First-principles data

When a neutral Pd vacancy (next to 2 Cu and 10 Pd) in Pd7Cu (space group Fm-3m) (periodic cell with 32 atoms) is calculated with optB88-vdW (remark: doubtful), the N(E) within ~0.4 eV of E_F is 1.394 states/eV per atom. We ran optPBE-vdW on a neutral Pd vacancy (next to 2 Al, 2 Hf and 8 Pd) in HfPd6Al (space group P4/mmm) (periodic cell with 32 atoms) and found that its N(E) within ~0.4 eV of E_F is 0.382 states/eV per atom. We ran rev-vdW-DF2 on a neutral La vacancy in LaRhSi2 (space group P21/m) (periodic cell with 32 atoms) and found that its N(E) within ~0.4 eV of E_F is 0.491 states/eV per atom. We ran GGA-PBEsol on Mg2LaInSi (space group I4mm) and found that its N(E) within ~0.4 eV of E_F is 0.495 states/eV per atom. We ran GGA-PBEsol on Al incorporated on the Ge sublattice in TiMoSiGe (space group Pmm2) (site fraction 1/8) and found that its N(E) within ~0.4 eV of E_F is 0.611 states/eV per atom. When Sn8C4AsPSe2 (space group Imm2) is calculated with HSE12, the N(E) within ~0.4 eV of E_F is 0.174 states/eV per atom. We ran BEEF-vdW on Sr incorporated on the Hf sublattice in Hf3Zn3N (space group Fd-3m) (site fraction 1/12) (remark: doubtful: the average over energy may be far from the value at the Fermi level itself, and can even change the other way) and found that its N(E) within ~0.4 eV of E_F is 0.571 states/eV per atom. We ran rev-vdW-DF2 on TaNbW2S8 (space group P3m1) and found that its N(E) within ~0.4 eV of E_F is 0.348 states/eV per atom. When a neutral Co vacancy (site 2 of 6) in Nb3MoCo8 (space group Cm) (36-atom cell) is calculated with HSEsol, the N(E) within ~0.4 eV of E_F is 0.777 states/eV per atom. When ScTaAl4 (space group F-43m) is calculated with HSE03, the N(E) within ~0.4 eV of E_F is 0.214 states/eV per atom. When Mn5FePt2Ni8 (space group P-1) is calculated with HSE, the N(E) within ~0.4 eV of E_F is 0.327 states/eV per atom, the degree of spin polarisation around E_F is -35.91 % and the maximum local spin moment is 3.945 Bohr magnetons. We ran HSE on Y3IrPd2Al3 (space group P31m) and found that its N(E) within ~0.4 eV of E_F is 0.537 states/eV per atom. We ran BLYP on A15 Mo3Si (space group Pm-3n) and found that its N(E) within ~0.4 eV of E_F is 0.493 states/eV per atom. We ran GGA-PBEsol on neutral antisite Ge on the Co sublattice in Co2GaGe (space group Fm-3m) (periodic cell with 32 atoms) and found that its N(E) within ~0.4 eV of E_F is 0.580 states/eV per atom, its degree of spin polarisation around E_F is -5.02 %, its M_tot per cell is 8.441 Bohr magnetons and its maximum local spin moment is 0.637 Bohr magnetons. We ran vdW-DF on L12 NbAl3 and found that its N(E) within ~0.4 eV of E_F is 0.541 states/eV per atom. We ran GGA-PBEsol on a neutral interstitial H atom in MgMnAu14 (space group P4/mmm) (periodic cell with 32 atoms) and found that its N(E) within ~0.4 eV of E_F is 0.339 states/eV per atom, its degree of spin polarisation around E_F is -17.13 %, its M_tot per cell is 8.828 Bohr magnetons and its maximum local spin moment is 4.158 Bohr magnetons. We ran GGA-PBEsol on Co8Mn3AlGa4 (space group Pm-3m) and found that its N(E) within ~0.4 eV of E_F is 0.702 states/eV per atom, its degree of spin polarisation around E_F is 54.09 %, its G_Hill is 86.78 GPa, its VRH-averaged elastic modulus E is 229.0 GPa, its highest Gamma-point phonon wavenumber of the calculated cell is 349.5 cm-1 and its maximum local spin moment is 2.683 Bohr magnetons. We ran GGA-PBEsol on Mn3Fe8Si5 (space group Pm-3m) and found that its N(E) within ~0.4 eV of E_F is 0.673 states/eV per atom, its degree of spin polarisation around E_F is 80.24 %, its G_Hill is 120.8 GPa, its VRH-averaged elastic modulus E is 314.5 GPa, its elastic stiffness coefficient c11 is 350.5 GPa and its elastic stiffness coefficient c12 is 220.9 GPa. When LaAu7Zn5 (space group C2) is calculated with N12, the N(E) within ~0.4 eV of E_F is 0.375 states/eV per atom. We ran GGA-PBEsol on Y incorporated on the La sublattice in CaLaPdCu (space group Amm2) (site fraction 1/6) and found that its N(E) within ~0.4 eV of E_F is 0.663 states/eV per atom. We ran BEEF-vdW on a neutral Al vacancy (next to 9 Al, 1 Fe and 1 Mn) in MnFeAl12 (space group Amm2) (periodic cell with 28 atoms) and found that its N(E) within ~0.4 eV of E_F is 0.377 states/eV per atom. When Sn incorporated on the Sb sublattice (site 2 of 4) in Fe3ZnSb8 (space group P2/m) (site fraction 1/16) is calculated with GGA-PBEsol, the N(E) within ~0.4 eV of E_F is 0.579 states/eV per atom, the degree of spin polarisation around E_F is -8.69 %, the M_tot per cell is 3.55 Bohr magnetons and the maximum local spin moment is 0.793 Bohr magnetons. We ran GGA-PBEsol on S incorporated on the B sublattice in Zr2B (space group R-3m) (site fraction 1/8) and found that its N(E) within ~0.4 eV of E_F is 0.723 states/eV per atom. We ran BLYP on ZrNbCo4 (space group F-43m) and found that its N(E) within ~0.4 eV of E_F is 1.356 states/eV per atom.